tetragonal Ag1 Ga1 Hg2 S4 (space group I-4, tetragonal) was studied in DFT-r2SCAN, where its formation enthalpy equals -0.4 eV atom⁻¹. Within DFT-r2SCAN, Ba3Zr2O6 (space group I4/mmm) is found to have an incompressibility of 99 GPa. Within r²SCAN+rVV10, RuGa2 (space group Fddd) is found to have a magnetic moment per atom of 0.0 μ_B/atom. Within DFT-HSE06, rhombohedral O56 P1 Ti8 V15 (space group R3, rhombohedral) is found to have a calculated Eg^dir of 3.46 eV. Within r²SCAN+rVV10, hexagonal Cs2 Te2 (space group P63/mmc, hexagonal) is found to have an average volume per atom of 50 Å3/atom. the (40-1) monoclinic Sb1 Se1 Te1 surface (space group C2/m, monoclinic) was studied in r²SCAN+rVV10, where its surface energy σ equals 0.3 J m⁻². Within DFT-r2SCAN, the (111) cubic B1 Rh3 Sn1 surface (space group Pm-3m, cubic) is found to have a surface energy σ of 1.7 J m⁻². The (10-10) surface of Zr2InN (space group P63/mmc) was studied in PET-MAD, on structures that it relaxed and DFT didn't (remark: on (10−10), next to In and Zr), where its dissociative adsorption barrier of gas-phase N2 (MLIP, on MLIP-relaxed structures) equals 0.11 eV, its MLIP activation barrier Ea for dissociation of adsorbed N2 at MLIP-optimized geometries equals 0.98 eV, its energy of the N2 dissociation transition state, optimised and evaluated with a machine-learned interatomic potential equals 0.108 eV and its dissociative adsorption energy of N2 with fragments on neighboring sites, relaxed and evaluated with a machine-learned potential equals -1.62 eV. Within HSE06 with spin-orbit coupling where it matters, averaged at 300 K, over all directions, tetragonal Ag1 Al3 As2 Te2 (space group P-4m2, tetragonal) is found to have a direction-averaged hole mass from HSE06 of 0.67 mₑ. Within r²SCAN+rVV10, monoclinic Au7 Zn1 (space group C2/m, monoclinic) is found to have a modulus of elasticity in shear of 18 GPa and a Young's modulus E of 52 GPa. Within r²SCAN+rVV10, against HSE06's band edges, interstitial H in ZnS (space group P6222) is found to have a donor ionization energy of 0.73 eV, an acceptor energy level EA measured from the top of the valence band of 2.07 eV and a depth of the deepest CTL from the closest band edge of 0.73 eV. Within r²SCAN+rVV10, Tl2Ag2GeTe4 (space group Fmm2) is found to have a magnetic moment per atom of 0.0 μ_B/atom.